polar orthorhombic HfO2 (space group 29) with cation-site Sr at 3.12% and compensating O vacancies on 1.56% of the O sublattice, epitaxial constraint: polar phase (111), biaxial strain -1%, orientation of lowest energy for this phase, 1 SQS, Hf31SrO63 / r2SCAN+rVV10 / mean net Bader charge of Sr 1.59 e / mean net Bader charge of Hf 2.72 e / mean net Bader charge of O -1.36 e
polar orthorhombic ZrO2 (space group 29) with cation-site Sr at 3.12% and compensating O vacancies on 1.56% of the O sublattice, epitaxial constraint: polar phase (111), biaxial strain +2%, orientation of lowest energy for this phase, 1 SQS, Zr31SrO63 / r2SCAN+rVV10 / mean net Bader charge of Sr 1.59 e / mean net Bader charge of Zr 2.69 e / mean net Bader charge of O -1.35 e